Simulation summary

gaseous TiF3(NMe2), name: (dimethylamido)trifluorotitanium; CCSD(T)//ωB97X-D3(BJ) (remark: not checked against measurements); IE_v 9.62 eV; adiabatic ionisation potential (AIP) 8.97 eV; EA_vert 0.21 eV; EA_ad 1.05 eV
clean α-Al₂O₃(0001) slab, C atom (bonded to O and S, and to O of the surface) of intact adsorbed COS, adsorbed at a surface density of 0.73 × 10¹⁴ per cm²; HSE06 ΔSCF on r2SCAN+rVV10 geometries (remark: its lab check passed, but had no case like this; less sure, as electrons probably drifted into a level that the hole pulls down); binding energy E_b of the carbon 1s level with respect to the vacuum level of the surface without adsorbates (calibrated to one measured line) 294.84 eV
aqueous-phase [Pt(C₃H₄N₂)(OH)₄(H₂O)], octahedral, singlet, ligand bound by 1 ring N, protonated at ring N; ligand, in any protonation state: imidazole; ωB97M-V/SMD//B3LYP-D4 with 12 explicit outer waters; total charge on the outer waters from IAO population analysis -0.22 e
wurtzite-type AlN with magnesium substituted on 16.7% and titanium on 16.7% of the cation sites, (0001)-oriented film at +3% epitaxial strain, biaxial, one Al₃₂Mg₈Ti₈N₄₈ special quasirandom structure, uniform switching through the hexagonal layered (h-BN-type) phase; DFT-PBEsol (remark: the same calculation in r2SCAN+rVV10 missed its lab check; real films switch at far lower fields); intrinsic coercive field from the maximum slope of the switching path, forward 6.9 MV/cm; intrinsic coercive field for backward switching, from the steepest slope of the energy path 6.6 MV/cm
a-InGaZnO (In:Ga:Zn = 1:1:2), O atom (bonded to 1 In, 1 Ga and 1 Zn; 3.54 Å from the defect) at interstitial H (charge -1; as a hydroxyl; nearest metals Zn at 2.2 Å, In at 2.4 Å, Zn at 2.4 Å, Zn at 2.7 Å and Zn at 3.0 Å); DFT-r2SCAN (remark: not checked against measurements; a learned potential made the glass; it may ionize in a larger cell; metals trap two of the electrons, and in HSE06 such forms are almost never as stable as charge +1; without the cell's charged background, about 0.2 eV higher per unit of positive charge; with the core hole its sign may differ); O 1s XPS binding energy shift (initial-state approximation) referenced to the mean of all O sites in the defect-free film -0.27 eV; O 1s binding energy shift in the initial-state approximation, relative to the same atom without the defect -0.12 eV
pristine W(110), ordered monolayer of the sulfonic acid C18H38O3S (R-SO3H → RSO3* + ½ H2, R = octadecyl), 1-molecule cell, 4.72 molecules/nm²; rev-vdW-DF2 (remark: this kind of calculation missed its lab check); film thickness from the topmost atom of the uncoated substrate to the topmost atom of the monolayer, ignoring hydrogen 22.2 Å
Ti₂N (P4₂/mnm), anti-rutile-type structure, in tension along [100], other stresses relaxed; DFT-r2SCAN; d_min(Ti–N) at peak stress (neighbor pairs of the unstrained lattice) 2.01 Å; length of the longest original Ti–N bond at the stress maximum 2.62 Å
4H-SiC (P6₃mc), Be_Si-P_Si, 4H polytype, charge -1, on the Si site with 4 C at 1.88 to 1.89 Å and the Si site with 4 C at 1.89 to 1.90 Å, atom: P with 4 C at 1.76 to 1.84 Å, part of the defect; HSE06 ΔSCF on r2SCAN geometries (remark: such values missed their lab check, which had only other elements); P 2p core-level binding energy shift relative to substitutional P on the Si site in charge state +1 -0.99 eV